DFT results

| compound | space group | method | result |
|---|---|---|---|
| BaNaSeF | P4/nmm | the Bethe-Salpeter equation (on r²SCAN's bands) | total oscillator strength of the lowest bright exciton 4.18 per nm³; exciton singlet–triplet splitting 135.9 meV; oscillator strength of the first bright exciton along its strongest polarization direction 6.3 per nm³; BSE binding energy of the lowest singlet exciton 0.449 eV; energy of the first bright exciton relative to the lowest singlet exciton 0.000 meV; energy of the first non-dark singlet exciton relative to the lowest singlet 0.000 meV |
| K3ZnH5 | I4/mcm | the Bethe-Salpeter equation (on r²SCAN's bands) | total oscillator strength of the lowest bright exciton 2.69 per nm³; oscillator strength of the first bright exciton along its strongest polarization direction 4.0 per nm³; BSE binding energy of the lowest singlet exciton 0.869 eV; energy of the first bright exciton relative to the lowest singlet exciton 0.000 meV |
| lizardite Mg3Si2O9H4 | P63cm | the Bethe-Salpeter equation (on r²SCAN's bands) | total oscillator strength of the lowest bright exciton 1.35 per nm³; exciton singlet–triplet splitting 143.5 meV; oscillator strength of the first bright exciton along its strongest polarization direction 2.0 per nm³; BSE binding energy of the lowest singlet exciton 0.860 eV; energy of the first bright exciton relative to the lowest singlet exciton 9 meV; energy of the first non-dark singlet exciton relative to the lowest singlet 9 meV |
| CsAgBrCl | P4/nmm | the Bethe-Salpeter equation (on r²SCAN's bands) | total oscillator strength of the lowest bright exciton 0.37 per nm³; exciton singlet–triplet splitting 228.3 meV; oscillator strength of the first bright exciton along its strongest polarization direction 1.1 per nm³; BSE binding energy of the lowest singlet exciton 0.493 eV; energy of the first bright exciton relative to the lowest singlet exciton 4 meV; energy of the first non-dark singlet exciton relative to the lowest singlet 4 meV |
| PbNaCl3 | R-3 | the Bethe-Salpeter equation (on r²SCAN's bands) | total oscillator strength of the lowest bright exciton 0.46 per nm³; exciton singlet–triplet splitting 283.3 meV; BSE binding energy of the lowest singlet exciton 0.992 eV; energy of the first bright exciton relative to the lowest singlet exciton 320 meV |
| AlKAs2O7 | P-1 | the Bethe-Salpeter equation (on r²SCAN's bands) | total oscillator strength of the lowest bright exciton 0.18 per nm³; exciton singlet–triplet splitting 341.4 meV; oscillator strength of the first bright exciton along its strongest polarization direction 0.5 per nm³; BSE binding energy of the lowest singlet exciton 1.119 eV; energy of the first bright exciton relative to the lowest singlet exciton 306 meV; energy of the first non-dark singlet exciton relative to the lowest singlet 116 meV |
| AgHgVO4 | C2 | the Bethe-Salpeter equation (on r²SCAN's bands) | total oscillator strength of the lowest bright exciton 0.24 per nm³; exciton singlet–triplet splitting 69.9 meV; oscillator strength of the first bright exciton along its strongest polarization direction 0.7 per nm³; BSE binding energy of the lowest singlet exciton 0.553 eV; energy of the first bright exciton relative to the lowest singlet exciton 0.000 meV |
| Na3LuI6 | C2 | the Bethe-Salpeter equation (on r²SCAN's bands) | total oscillator strength of the lowest bright exciton 0.70 per nm³; exciton singlet–triplet splitting 174.0 meV; oscillator strength of the first bright exciton along its strongest polarization direction 2.1 per nm³; BSE binding energy of the lowest singlet exciton 0.985 eV; energy of the first bright exciton relative to the lowest singlet exciton 139 meV |